First-principles data

Compound  Symmetry  Method  Mean distance from the Ti site to its 6 nearest neighbours [Å]
ZrTi2SSe5  Cm, no. 8  r2SCAN+rVV10  2.534
HfTi3S3Se5  Pm, no. 6  r2SCAN+D3(BJ)  2.516
Ti2Pt2S6TeSe  Cm  r2SCAN+D3(BJ)  2.478
Ti4CN3  P2/m, no. 10  DFT-r2SCAN  2.132
Ca2HfTiSb4  P2/m, no. 10  DFT-r2SCAN  2.853